| compound | space group | functional | net magnetization [Bohr magnetons per atom] |
|---|---|---|---|
| Ba2Gd2O5 | P4mm, #99 | DFT-r2SCAN | 0.00 |